Computed values

| crystal | symmetry | method | remark | mixing enthalpy with respect to Pca21 PdSeS and Pca21 PdTeS [meV/atom] |
|---|---|---|---|---|
| Pd4Te3SeS4 | P1 | GGA-PBEsol | - | 6.512 |
| Pd2TeSeS2 | Pc | HSEsol | doubtful: it includes the strain energy of another functional's geometry | -7.425 |